DFT results

formula & theory & surface energy σ [J/m²] & surface-clearing potential [eV] & distance in Δμ to the closest phase boundary [eV] & energy change upon segregation ΔE_seg [eV] \\
\hline
Ga-containing Si(001) at +4% strain in equilibrium with a reservoir of Br at Δμ = −0.72 eV & r²SCAN & 1.01 & -1.12 & 0.35 & -0.757 \\